* Al2NP (space group R-3m): PBE Debye temperature from elastic constants 527.4 K
* LaPd<sub>2</sub>Ga<sub>2</sub> (space group I4/mmm, no. 139): r2SCAN cell volume per atom 19.7 A^3/atom
* B3 aluminum antimonide, +4.5% biaxial (001) strain at constant perpendicular cell length: PBEsol E(ε) − E(0) 40.73 meV atom⁻¹, average of the two in-plane principal stresses (tension taken as positive) 4.469 GPa
* Al3As2Sb (space group I-4m2): LDA lowest optical-branch frequency at the BZ center (negative for an imaginary mode) 69.14 cm-1